Simulation summary

| formula | space group | case | functional | remark | heat of formation [eV per atom] |
|---|---|---|---|---|---|
| Zr5Ti4Ir4 | I4/m | - | MS1 | doubtful: it includes the strain energy of another functional's geometry | -0.68 |
| ordered PtS0.75Se1.25 | Pm | nanosheet, 1 layer | PET-OMat-S (machine-learned potential) | doubtful: it includes the strain energy of another functional's geometry | -0.37 |
| Au8Sn2SiGeSb4 | C2/m | - | PBEsol | - | -0.03 |
| Sc3ZnN | R-3c | - | WC | doubtful: it includes the strain energy of another functional's geometry | -1.17 |